First-principles data

1. amorphous InGaZnO4 of low density (4.75 g/cm³), Ga atom (bonded to 4 O; 3.81 Å from the defect) at interstitial H (charge -1; as a hydroxyl; nearest metals Zn at 2.5 Å, In at 2.9 Å, Ga at 3.3 Å, Ga at 3.4 Å and Zn at 3.6 Å): HSE06 on r2SCAN geometries (remark: such values missed their lab check; a learned potential made the glass; it may ionize in a larger cell; metals trap two of the electrons, and in HSE06 such forms are almost never as stable as charge +1) quadrupole coupling C_Q of ⁷¹Ga -5.4 MHz